Computed values

When tetragonal TlInTe₂ (space group I4/mcm, no. 140) is calculated with WC, the calculated minimum direct band gap is 0.611 eV.

We ran PBEsol on wurtzite ZnS (space group P6₃mc, no. 186) (ε_biax = -3% in the (0001) plane) and found that its calculated minimum direct band gap is 2.107 eV. In the lab, unstrained ZnS (2H, P63mc) shows a band gap of 3.91 eV (2 K, gap at Gamma).

When CsO3Cl (space group R3m) (on the lattice of RbO3Cl) is calculated with HSE06, the calculated minimum direct band gap is 6.704 eV.

When ordered In₀.₅Al₀.₅N (space group P3m1, no. 156) is calculated with PW91, the calculated minimum direct band gap is 0.995 eV. As measured, In0.5Al0.5N (alloy, wurtzite, P63mc) has an optical gap of 2.56 eV (film, sputtered on sapphire, degenerate n-type 10^20-10^21 cm-3, Burstein-Moss shifted).

We ran PBE on Ga₂AlAs₃ (space group I4̄m2, no. 119) ([100] axis strained uniaxially by +2.25%) and found that its calculated minimum direct band gap is 0.678 eV.

When antifluorite Li2S (space group Fm-3m) is calculated with GW (G0W0@PBE), the calculated minimum direct band gap is 6.162 eV.

We ran PBE0 on vacancy-ordered double perovskite Cs₂TiCl₆ and found that its calculated minimum direct band gap is 4.364 eV.

When rhombohedral Al4C3 (space group R-3m) is calculated with PBEsol, the calculated minimum direct band gap is 1.951 eV.

We ran HSE06@PBE on PbAs2O6 (space group P-31m) and found that its calculated minimum direct band gap is 3.806 eV.

When InBN2 (space group P-4m2) (-3% biaxial strain in the (001) plane, other dimensions held) is calculated with HSE06@PBE, the calculated minimum direct band gap is 2.101 eV.

When AlBNP (space group P3m1, no. 156) ([11̄00] axis strained uniaxially by -0.5%) is calculated with HSE06, the calculated minimum direct band gap is 2.193 eV.

When antifluorite Li₂O (applied [001]–[110] shear of +2.25%) is calculated with HSE06, the calculated minimum direct band gap is 7.103 eV.

When hexagonal K₃Sb is calculated with GW (G0W0@PBE), the calculated minimum direct band gap is 0.832 eV. As measured, it has a band gap of 1.1 eV (α).

When ordered Ge₀.₇₅Si₀.₂₅ (space group P4̄m2, no. 115) is calculated with r2SCAN, the calculated minimum direct band gap is 0.885 eV.

When antifluorite Na₂S (space group Fm3̄m, no. 225) (pressure: 3 GPa) is calculated with HSE06, the calculated minimum direct band gap is 3.866 eV.

We ran r2SCAN on ordered Ga₀.₇₅Al₀.₂₅P (space group P4̄m2, no. 115) and found that its calculated minimum direct band gap is 1.916 eV.